At the DFT-LDA level, ordered NiIr₂Ga₀.₅Al₀.₅ in P4/mmm, tetragonal (remark: doubtful) shows a minimum optical phonon frequency ω_min at the Γ point (imaginary modes negative) of 42.80 cm⁻¹.